A substitutional Pd impurity at the Co site in inverse Heusler Fe2CoGe (1 of 8 replaced) was studied in rVV10 (remark: doubtful: it includes the strain energy of another functional's geometry), where its substitutional energy equals 0.39 eV.
TiMn2O6(10-10) surface (space group P-31m) (film thickness 16.5 Å) was studied in HSE (remark: not the ground state), where its electron affinity equals 5.17 eV.
Pt2CoNi4Al7 (space group Pm) was studied in GGA-PBEsol, where its mean density of states in a window of roughly ±0.4 eV centred on EF equals 0.451 states/eV per atom, its near-EF spin polarization equals -2.46 %, its highest spin magnetic moment among all atomic sites equals 0.384 μ_B and its enthalpy of mixing ΔH_mix from the P2/m end members Pt2Ni5Al7 and Pt2Co5Al7 equals 3.887 meV per atom.
The (010) surface of K2HgTe2 (space group C2/m) (14.1 Å film) was studied in HSE, where its electron affinity equals 2.73 eV.
A neutral S vacancy defect (site 5 of 5) in Ti3S5Te (space group P3m1) (36-atom supercell, referenced to the pure elements) was studied in r2SCAN+D3(BJ), where its formation enthalpy equals 3.21 eV.
Ni3AgCu4 (space group Pmm2) was studied in r²SCAN, where its unit cell dimension a equals 2.574 Å, its unit-cell parameter b equals 7.129 Å and its lattice constant c equals 5.137 Å.
A neutral Sc vacancy defect (site 2 of 2) in Sc3ZrN4 (space group Cmmm) (32-atom supercell, referenced to the pure elements) was studied in BEEF-vdW (remark: doubtful: it includes the strain energy of another functional's geometry), where its formation enthalpy equals 5.00 eV.
Within GGA-PBEsol, a substitutional Rh impurity at the Zn site in spinel zinc gallate (1 of 4 replaced) is found to have a calculated occupied-unoccupied gap of 0.533 eV.